Relaxed structures from a DFT study of these cases:
- (cyclopentadienyl)tris(dimethylamido)hafnium adsorbed on bare TiC(100)
- the reaction HfCp(NMe2)3 → Hf(C5H5)(NMe2)2* + NMe2* (HfCp(NMe2)3 = (cyclopentadienyl)tris(dimethylamido)hafnium) on bare TiC(100)
- the reaction HfCp(NMe2)3 → C11H22HfN3* + H* (by C-H scission; HfCp(NMe2)3 = (cyclopentadienyl)tris(dimethylamido)hafnium) on bare TiC(100)
- the reaction HfCp(NMe2)3 → Hf(NMe2)3* + C5H5* (HfCp(NMe2)3 = (cyclopentadienyl)tris(dimethylamido)hafnium) on bare TiC(100)

They can include metastable forms and reference structures, such as a clean host or a free molecule. Learned potentials proposed many of the starting structures, and made any amorphous part.

A slab (C63H23HfN3Ti52), relaxed in r2SCAN+rVV10 with the first 52 atoms held:
142
Lattice="11.0156 0 0 0 11.0156 0 0 0 27.5" pbc="T T F"
C 0 0 6
Ti 2.118 0.424 6
C 4.237 0.847 6
Ti 6.355 1.271 6
C 8.474 1.695 6
Ti 10.592 2.118 6
C 1.695 2.542 6
Ti 3.813 2.966 6
C 5.932 3.389 6
Ti 8.05 3.813 6
C 10.168 4.237 6
Ti 1.271 4.66 6
C 3.389 5.084 6
Ti 5.508 5.508 6
C 7.626 5.932 6
Ti 9.745 6.355 6
C 0.847 6.779 6
Ti 2.966 7.203 6
C 5.084 7.626 6
Ti 7.203 8.05 6
C 9.321 8.474 6
Ti 0.424 8.897 6
C 2.542 9.321 6
Ti 4.66 9.745 6
C 6.779 10.168 6
Ti 8.897 10.592 6
Ti 0 0 8.16
C 2.118 0.424 8.16
Ti 4.237 0.847 8.16
C 6.355 1.271 8.16
Ti 8.474 1.695 8.16
C 10.592 2.118 8.16
Ti 1.695 2.542 8.16
C 3.813 2.966 8.16
Ti 5.932 3.389 8.16
C 8.05 3.813 8.16
Ti 10.168 4.237 8.16
C 1.271 4.66 8.16
Ti 3.389 5.084 8.16
C 5.508 5.508 8.16
Ti 7.626 5.932 8.16
C 9.745 6.355 8.16
Ti 0.847 6.779 8.16
C 2.966 7.203 8.16
Ti 5.084 7.626 8.16
C 7.203 8.05 8.16
Ti 9.321 8.474 8.16
C 0.424 8.897 8.16
Ti 2.542 9.321 8.16
C 4.66 9.745 8.16
Ti 6.779 10.168 8.16
C 8.897 10.592 8.16
Ti 2.113 0.419 10.316
C 4.238 0.852 10.313
Ti 6.351 1.265 10.3
C 8.474 1.694 10.317
Ti 10.59 2.117 10.294
C 1.696 2.548 10.314
Ti 3.818 2.96 10.296
C 5.93 3.39 10.315
Ti 8.047 3.811 10.286
C 10.17 4.235 10.307
Ti 1.276 4.656 10.285
C 3.391 5.083 10.315
Ti 5.505 5.512 10.295
C 7.623 5.93 10.313
Ti 9.745 6.369 10.305
C 0.845 6.791 10.332
Ti 2.966 7.211 10.305
C 5.086 7.621 10.315
Ti 7.202 8.054 10.304
C 9.33 8.479 10.343
Ti 0.415 8.91 10.311
C 2.525 9.319 10.337
Ti 4.664 9.747 10.301
C 6.782 10.167 10.322
Ti 8.904 10.576 10.329
C 11.013 11.006 10.34
Ti 4.24 0.837 12.436
Ti 8.46 1.706 12.382
Ti 1.705 2.557 12.384
Ti 5.931 3.388 12.391
Ti 10.167 4.238 12.371
Ti 3.395 5.084 12.389
Ti 7.616 5.915 12.376
Ti 0.861 6.749 12.392
Ti 5.083 7.636 12.425
Ti 2.593 9.331 12.446
C 4.656 9.736 12.364
Ti 6.75 10.171 12.437
Ti 11.013 0.08 12.485
C 2.131 0.454 12.468
C 6.363 1.292 12.479
C 10.594 2.139 12.48
C 3.817 2.966 12.508
C 8.05 3.813 12.495
C 1.272 4.666 12.5
C 5.507 5.505 12.506
C 9.742 6.323 12.462
C 2.97 7.178 12.477
C 7.195 8.03 12.482
Ti 9.252 8.443 12.517
C 8.868 10.598 12.535
C 0.446 8.891 12.723
N 10.986 0.282 14.926
H 8.884 0.589 14.908
H 9.754 6.106 14.876
N 9.301 8.168 14.904
Hf 0.112 9.155 14.854
H 2.043 0.74 15.026
C 5.764 10.407 15.043
C 4.455 10.937 15.046
H 6.654 0.004 15.089
H 4.206 0.974 15.142
H 0.971 2.135 15.074
H 9.853 2.052 15.082
H 6.489 8.296 15.146
C 5.671 8.997 15.116
C 3.563 9.845 15.116
H 1.116 6.134 15.186
C 4.31 8.65 15.157
H 8.08 6.48 15.29
H 3.906 7.654 15.25
H 2.507 9.914 15.321
C 9.781 0.997 15.372
C 1.096 1.093 15.412
C 9.125 6.805 15.417
H 8.168 9.897 15.397
C 8.749 9.12 15.873
C 1.421 6.582 16.139
H 2.5 6.406 16.246
N 1.095 7.989 16.187
H 9.667 0.958 16.465
H 1.13 1.12 16.511
H 9.37 6.756 16.485
H 9.543 9.634 16.479
H 8.135 8.624 16.624
H 0.916 6.025 16.942
C 1.52 8.617 17.423
H 1.235 9.679 17.438
H 2.61 8.581 17.548
H 1.049 8.143 18.296

A slab (C63H23HfN3Ti52), relaxed in r2SCAN+rVV10 with the first 52 atoms held:
142
Lattice="11.0156 0 0 0 11.0156 0 0 0 27.5" pbc="T T F"
C 0 0 6
Ti 2.118 0.424 6
C 4.237 0.847 6
Ti 6.355 1.271 6
C 8.474 1.695 6
Ti 10.592 2.118 6
C 1.695 2.542 6
Ti 3.813 2.966 6
C 5.932 3.389 6
Ti 8.05 3.813 6
C 10.168 4.237 6
Ti 1.271 4.66 6
C 3.389 5.084 6
Ti 5.508 5.508 6
C 7.626 5.932 6
Ti 9.745 6.355 6
C 0.847 6.779 6
Ti 2.966 7.203 6
C 5.084 7.626 6
Ti 7.203 8.05 6
C 9.321 8.474 6
Ti 0.424 8.897 6
C 2.542 9.321 6
Ti 4.66 9.745 6
C 6.779 10.168 6
Ti 8.897 10.592 6
Ti 0 0 8.16
C 2.118 0.424 8.16
Ti 4.237 0.847 8.16
C 6.355 1.271 8.16
Ti 8.474 1.695 8.16
C 10.592 2.118 8.16
Ti 1.695 2.542 8.16
C 3.813 2.966 8.16
Ti 5.932 3.389 8.16
C 8.05 3.813 8.16
Ti 10.168 4.237 8.16
C 1.271 4.66 8.16
Ti 3.389 5.084 8.16
C 5.508 5.508 8.16
Ti 7.626 5.932 8.16
C 9.745 6.355 8.16
Ti 0.847 6.779 8.16
C 2.966 7.203 8.16
Ti 5.084 7.626 8.16
C 7.203 8.05 8.16
Ti 9.321 8.474 8.16
C 0.424 8.897 8.16
Ti 2.542 9.321 8.16
C 4.66 9.745 8.16
Ti 6.779 10.168 8.16
C 8.897 10.592 8.16
C 0.016 0 10.331
Ti 2.111 0.41 10.299
Ti 6.335 1.267 10.292
C 8.461 1.694 10.323
Ti 10.609 2.112 10.295
C 1.698 2.529 10.343
Ti 3.809 2.958 10.313
C 5.932 3.383 10.32
Ti 8.052 3.818 10.287
C 10.173 4.242 10.308
Ti 1.272 4.667 10.285
C 3.387 5.087 10.314
Ti 5.507 5.517 10.279
C 7.628 5.935 10.313
Ti 9.748 6.355 10.285
C 0.851 6.776 10.317
Ti 2.963 7.205 10.295
C 5.084 7.621 10.314
Ti 7.206 8.038 10.275
C 9.322 8.469 10.309
Ti 0.437 8.91 10.315
C 2.537 9.331 10.347
Ti 4.643 9.749 10.32
C 6.777 10.174 10.313
Ti 8.899 10.589 10.289
C 4.234 0.845 10.364
Ti 8.522 1.723 12.357
Ti 1.69 2.579 12.411
Ti 5.934 3.466 12.364
Ti 10.171 4.246 12.372
Ti 3.389 5.089 12.381
Ti 7.639 5.934 12.388
Ti 0.84 6.768 12.385
Ti 5.091 7.617 12.376
Ti 9.323 8.456 12.369
Ti 6.806 10.097 12.352
Ti 4.237 0.847 12.494
C 10.576 2.15 12.465
C 3.815 2.993 12.496
C 8.063 3.827 12.488
C 1.275 4.654 12.51
C 5.516 5.509 12.504
C 9.746 6.355 12.501
C 2.974 7.187 12.497
C 7.207 8.044 12.5
C 0.4 8.872 12.504
Ti 2.555 9.25 12.501
C 4.676 9.715 12.489
C 8.893 10.583 12.462
Ti 10.941 11 12.463
C 6.365 1.273 12.718
C 2.122 0.431 12.778
N 5.832 1.146 14.119
H 6.133 10.079 14.439
H 5.428 3.201 14.523
H 8.898 1.205 14.694
N 10.67 0.08 14.842
H 0.787 7.76 14.816
C 6.431 0.03 14.87
Hf 1.754 0.059 14.895
H 7.515 0.11 14.899
C 6.022 2.368 14.926
H 10.332 2.163 14.982
H 7.077 2.655 14.971
N 2.454 9.069 14.96
H 9.033 9.771 15.008
H 4.269 7.999 15.109
H 10.596 9.002 15.145
C 9.858 1.222 15.232
H 3.473 2.679 15.187
H 2.319 6.986 15.21
H 4.424 9.747 15.228
C 1.71 7.879 15.386
C 10.045 9.897 15.411
C 3.8 8.91 15.51
H 6.072 0.016 15.899
C 2.939 2.05 15.881
H 5.649 2.213 15.938
H 0.956 3.031 15.92
H 9.612 1.191 16.303
C 1.593 2.229 16.264
H 4.418 0.499 16.494
H 1.459 7.918 16.457
H 9.977 9.965 16.508
C 3.425 0.903 16.555
H 3.781 8.819 16.607
C 1.247 1.196 17.164
C 2.379 0.374 17.344
H 0.286 1.053 17.633
H 2.438 10.512 17.972

A slab (C63H23HfN3Ti52), relaxed in r2SCAN+rVV10 with the first 52 atoms held:
142
Lattice="11.0156 0 0 0 11.0156 0 0 0 27.5" pbc="T T F"
C 0 0 6
Ti 2.118 0.424 6
C 4.237 0.847 6
Ti 6.355 1.271 6
C 8.474 1.695 6
Ti 10.592 2.118 6
C 1.695 2.542 6
Ti 3.813 2.966 6
C 5.932 3.389 6
Ti 8.05 3.813 6
C 10.168 4.237 6
Ti 1.271 4.66 6
C 3.389 5.084 6
Ti 5.508 5.508 6
C 7.626 5.932 6
Ti 9.745 6.355 6
C 0.847 6.779 6
Ti 2.966 7.203 6
C 5.084 7.626 6
Ti 7.203 8.05 6
C 9.321 8.474 6
Ti 0.424 8.897 6
C 2.542 9.321 6
Ti 4.66 9.745 6
C 6.779 10.168 6
Ti 8.897 10.592 6
Ti 0 0 8.16
C 2.118 0.424 8.16
Ti 4.237 0.847 8.16
C 6.355 1.271 8.16
Ti 8.474 1.695 8.16
C 10.592 2.118 8.16
Ti 1.695 2.542 8.16
C 3.813 2.966 8.16
Ti 5.932 3.389 8.16
C 8.05 3.813 8.16
Ti 10.168 4.237 8.16
C 1.271 4.66 8.16
Ti 3.389 5.084 8.16
C 5.508 5.508 8.16
Ti 7.626 5.932 8.16
C 9.745 6.355 8.16
Ti 0.847 6.779 8.16
C 2.966 7.203 8.16
Ti 5.084 7.626 8.16
C 7.203 8.05 8.16
Ti 9.321 8.474 8.16
C 0.424 8.897 8.16
Ti 2.542 9.321 8.16
C 4.66 9.745 8.16
Ti 6.779 10.168 8.16
C 8.897 10.592 8.16
Ti 2.11 0.409 10.317
C 4.237 0.844 10.33
Ti 6.356 1.272 10.293
C 8.469 1.696 10.311
Ti 10.588 2.118 10.291
C 1.693 2.547 10.307
Ti 3.811 2.97 10.287
C 5.93 3.39 10.316
Ti 8.046 3.813 10.285
C 10.165 4.236 10.3
Ti 1.269 4.656 10.277
C 3.391 5.076 10.305
Ti 5.507 5.509 10.294
C 7.623 5.935 10.317
Ti 9.744 6.374 10.306
C 0.842 6.788 10.317
Ti 2.965 7.22 10.309
C 5.085 7.628 10.339
Ti 7.215 8.048 10.313
C 9.336 8.476 10.337
Ti 0.416 8.912 10.328
C 2.542 9.323 10.332
Ti 4.653 9.735 10.331
C 6.787 10.161 10.329
Ti 8.918 10.575 10.316
C 11.012 11.01 10.325
Ti 4.229 0.882 12.399
Ti 8.458 1.708 12.381
Ti 1.693 2.557 12.374
Ti 5.93 3.389 12.395
Ti 10.16 4.238 12.367
Ti 3.381 5.077 12.372
Ti 7.626 5.919 12.386
Ti 0.86 6.744 12.371
C 2.937 7.14 12.437
Ti 6.822 10.169 12.383
Ti 11 0.082 12.477
C 2.111 0.454 12.481
C 6.358 1.279 12.497
C 10.576 2.15 12.455
C 3.809 2.961 12.496
C 8.042 3.813 12.495
C 1.263 4.658 12.49
C 5.5 5.499 12.502
C 9.735 6.323 12.46
Ti 5.091 7.585 12.453
C 7.206 8.031 12.521
Ti 2.515 9.312 12.537
C 4.681 9.742 12.469
C 8.878 10.593 12.506
Ti 9.339 8.447 12.577
C 0.441 8.912 12.622
H 4.888 9.848 13.568
N 10.916 0.4 14.812
H 1.768 1.393 14.82
H 9.212 1.651 14.84
C 2.76 9.188 14.823
H 9.972 5.999 14.92
H 0.481 6.866 14.936
H 3.346 7.021 14.904
N 9.762 8.125 14.887
C 3.638 8.053 15.033
Hf 0.506 9.409 15.032
H 0.361 2.442 15.065
H 8.863 10.948 15.102
H 3.223 0.321 15.341
C 9.579 0.723 15.316
C 0.792 1.459 15.3
C 10.449 6.904 15.312
H 7.85 7.35 15.318
C 3.539 10.303 15.315
H 7.947 9.1 15.37
C 8.495 8.188 15.613
C 4.852 8.467 15.59
C 4.789 9.87 15.763
H 5.662 7.817 15.892
H 5.568 10.503 16.172
H 9.601 0.92 16.395
H 0.93 1.393 16.387
H 10.515 6.848 16.406
H 8.638 8.135 16.7
N 0.679 9.323 17.082
H 2.657 8.642 17.327
H 9.696 9.976 17.334
C 1.789 8.916 17.922
C 10.565 9.676 17.922
H 1.511 8.055 18.551
H 10.253 8.834 18.561
H 2.084 9.727 18.605
H 10.813 10.511 18.595

A slab (C63H23HfN3Ti52), relaxed in r2SCAN+rVV10 with the first 52 atoms held:
142
Lattice="11.0156 0 0 0 11.0156 0 0 0 27.5" pbc="T T F"
C 0 0 6
Ti 2.118 0.424 6
C 4.237 0.847 6
Ti 6.355 1.271 6
C 8.474 1.695 6
Ti 10.592 2.118 6
C 1.695 2.542 6
Ti 3.813 2.966 6
C 5.932 3.389 6
Ti 8.05 3.813 6
C 10.168 4.237 6
Ti 1.271 4.66 6
C 3.389 5.084 6
Ti 5.508 5.508 6
C 7.626 5.932 6
Ti 9.745 6.355 6
C 0.847 6.779 6
Ti 2.966 7.203 6
C 5.084 7.626 6
Ti 7.203 8.05 6
C 9.321 8.474 6
Ti 0.424 8.897 6
C 2.542 9.321 6
Ti 4.66 9.745 6
C 6.779 10.168 6
Ti 8.897 10.592 6
Ti 0 0 8.16
C 2.118 0.424 8.16
Ti 4.237 0.847 8.16
C 6.355 1.271 8.16
Ti 8.474 1.695 8.16
C 10.592 2.118 8.16
Ti 1.695 2.542 8.16
C 3.813 2.966 8.16
Ti 5.932 3.389 8.16
C 8.05 3.813 8.16
Ti 10.168 4.237 8.16
C 1.271 4.66 8.16
Ti 3.389 5.084 8.16
C 5.508 5.508 8.16
Ti 7.626 5.932 8.16
C 9.745 6.355 8.16
Ti 0.847 6.779 8.16
C 2.966 7.203 8.16
Ti 5.084 7.626 8.16
C 7.203 8.05 8.16
Ti 9.321 8.474 8.16
C 0.424 8.897 8.16
Ti 2.542 9.321 8.16
C 4.66 9.745 8.16
Ti 6.779 10.168 8.16
C 8.897 10.592 8.16
C 0.011 0 10.338
Ti 2.121 0.408 10.327
C 4.226 0.842 10.336
Ti 6.342 1.268 10.302
C 8.473 1.692 10.314
Ti 10.598 2.099 10.307
C 1.697 2.528 10.329
Ti 3.813 2.945 10.306
C 5.932 3.387 10.313
Ti 8.05 3.815 10.288
C 10.167 4.241 10.308
Ti 1.268 4.663 10.282
C 3.389 5.084 10.302
Ti 5.511 5.509 10.286
C 7.627 5.933 10.315
Ti 9.745 6.356 10.291
C 0.845 6.775 10.314
Ti 2.966 7.202 10.292
C 5.089 7.625 10.312
Ti 7.203 8.053 10.292
C 9.323 8.48 10.32
Ti 0.43 8.918 10.32
C 2.54 9.329 10.332
Ti 4.648 9.762 10.319
C 6.777 10.173 10.318
Ti 8.91 10.597 10.305
Ti 8.463 1.704 12.38
Ti 1.69 2.573 12.384
Ti 5.934 3.398 12.381
Ti 10.163 4.235 12.379
Ti 3.394 5.08 12.366
Ti 7.629 5.933 12.394
Ti 0.839 6.763 12.384
C 2.973 7.172 12.449
Ti 5.098 7.616 12.381
Ti 9.319 8.474 12.389
Ti 6.785 10.172 12.386
C 6.363 1.285 12.506
C 10.584 2.146 12.459
C 3.812 2.988 12.456
C 8.05 3.817 12.493
C 1.272 4.652 12.501
C 5.51 5.506 12.496
C 9.742 6.356 12.498
C 7.204 8.05 12.499
C 0.405 8.88 12.509
Ti 2.558 9.242 12.469
C 4.685 9.736 12.498
C 8.886 10.601 12.507
Ti 11.007 0.014 12.565
Ti 4.243 0.857 12.562
C 2.118 0.407 12.704
H 1.826 6.962 14.822
N 2.647 8.903 14.809
N 0.065 0.327 14.938
N 4.063 1.056 14.901
H 4.064 7.351 14.935
H 4.763 8.979 14.876
H 9.818 2.043 14.956
H 4.616 3.109 14.967
H 0.633 8.261 15.009
Hf 2.222 10.932 15.009
H 0.509 2.409 15.086
H 2.891 2.831 15.053
H 5.614 10.635 15.108
H 10.186 9.435 15.243
H 9.058 10.777 15.154
H 6.116 1.288 15.327
C 1.637 7.948 15.28
C 3.941 8.391 15.275
C 10.76 1.684 15.389
C 3.859 2.429 15.378
C 5.306 0.576 15.529
C 10.045 10.479 15.524
H 1.699 7.822 16.365
H 3.988 8.402 16.37
H 10.66 1.715 16.481
H 3.903 2.468 16.468
H 5.187 0.466 16.612
H 10.028 10.552 16.619
H 0.721 9.927 17.199
H 1.44 1.53 17.269
C 1.698 10.316 17.441
C 2.086 0.683 17.455
C 2.687 9.594 18.138
C 3.295 0.762 18.19
H 2.678 8.528 18.321
H 3.837 1.668 18.418
C 3.661 10.492 18.596
H 4.55 10.233 19.155
